Crystal	Case	Theory	Remark	O(film)–Hf(electrode) contacts per unit interface area [per nm²]	Minimum d(O–Hf) across the interface (film O, electrode Hf) [Å]	Average O(film)–Hf(electrode) bond length [Å]	Number of film-to-electrode Hf–Hf contacts, normalised by interface area [per nm²]	d_min(film Hf–electrode Hf) [Å]	Mean interfacial contact distance d(Hf–Hf) between film and electrode [Å]
zero-bias junction of FE HfO2(001) (Pca2_1) with Hf-terminated HfN(111) on both sides	8 cation planes thick, rock-salt HfN strained to fit the film, abrupt single-domain model, polarization counted from cubic fluorite, at the interface that the polarization points away from	r2SCAN+rVV10	not checked against measurements; the electrode is strained by up to 5.8%	22.9	2.15	2.24	28.0	3.13	3.60